Computed values

Q: What does r2SCAN give for niobium diphosphide in No. 12?
A: The quasi-static Q_LSPR (−ε1/ε2) at 633 nm is 0.00, the reflectance (633 nm) is 48 %, the visible light transmission (VLT) at 10 nm film thickness is 22 %, the absolute reflectance anisotropy between polarizations at 633 nm is 2 points, the avg. imaginary dielectric constant from band-to-band transitions (800–2500 nm) is 14.0 and the average 700–1350 nm optical absorption per particle volume for a small spherical nanoparticle in water is 2.6 μm² per μm³.

Task: estimate the r2SCAN result for niobium diarsenide in No. 12.
Answer: quasi-static Q_LSPR (−ε1/ε2) at 633 nm 0.00, reflectance (633 nm) 49 %, visible light transmission (VLT) at 10 nm film thickness 20 %, absolute reflectance anisotropy between polarizations at 633 nm 3 points, avg. imaginary dielectric constant from band-to-band transitions (800–2500 nm) 15.4 and average 700–1350 nm optical absorption per particle volume for a small spherical nanoparticle in water 2.7 μm² per μm³

Task: estimate the r2SCAN+rVV10 result for YAsS in No. 62.
Answer: quasi-static Q_LSPR (−ε1/ε2) at 633 nm 0.09 and reflectance (633 nm) 50 %

Task: estimate the r2SCAN result for FeSi2 in P4/mmm.
Answer: quasi-static Q_LSPR (−ε1/ε2) at 633 nm 0.00, reflectance (633 nm) 44 %, absolute reflectance anisotropy between polarizations at 633 nm 18 points and ratio of the second-largest to the largest principal plasma energy 0.85

Task: estimate the r2SCAN result for calcium copper silicide (CaCu2Si2) in No. 139.
Answer: quasi-static Q_LSPR (−ε1/ε2) at 633 nm 0.22, reflectance (633 nm) 44 %, visible light transmission (VLT) at 10 nm film thickness 47 %, absolute reflectance anisotropy between polarizations at 633 nm 16 points and ratio of the second-largest to the largest principal plasma energy 0.85

Q: What does r2SCAN give for orthorhombic dichromium boride?
A: The quasi-static Q_LSPR (−ε1/ε2) at 633 nm is 0.00, the reflectance (633 nm) is 57 %, the absolute reflectance anisotropy between polarizations at 633 nm is 5 points and the ratio of the second-largest to the largest principal plasma energy is 0.91.

Q: What does r2SCAN+rVV10 give for SrAs2 in P21/m?
A: The quasi-static Q_LSPR (−ε1/ε2) at 633 nm is 0.00, the reflectance (633 nm) is 38 %, the visible light transmission (VLT) at 10 nm film thickness is 39 % and the absolute reflectance anisotropy between polarizations at 633 nm is 14 points.

Q: What does r2SCAN+rVV10 give for bismuth tantalum sulfide (BiTaS2) in No. 194?
A: The quasi-static Q_LSPR (−ε1/ε2) at 633 nm is 0.19 and the reflectance (633 nm) is 47 %.

Q: What does r2SCAN+rVV10 give for rhenium iron phosphide (ReFeP) in No. 62?
A: The quasi-static Q_LSPR (−ε1/ε2) at 633 nm is 0.00 and the reflectance (633 nm) is 61 %.